Computed values

With GGA-PBEsol, we obtain for TiCo₆Si₆ (P6/mmm, No. 191) a crystal density of 6.399 g/cm3, a mean distance to the closest neighbouring atom of 2.338 Å, a lattice parameter a of 4.805 Å, a length of lattice vector c of 7.398 Å and a mean separation ⟨d⟩ between silicon and its 6 closest neighbors of 2.366 Å. Calculations on the point defect Cuᵢ[0] in Zr₃N₄ (I4₁/amd, No. 141) (28-atom cell, N-rich growth conditions) with r²SCAN yield a defect formation enthalpy ΔH_f of 2.73 eV.